{"formula": "gas-phase dissociative electron attachment e⁻ + WO2H(OiPr) → W(O)H(OiPr)⁻ + O", "xc": "CCSD(T)//ωB97X-D3(BJ)", "remark": "not checked against measurements; some of this molecule's thresholds have a large triples correction", "thermodynamic threshold energy at 0 K [eV]": 6.34}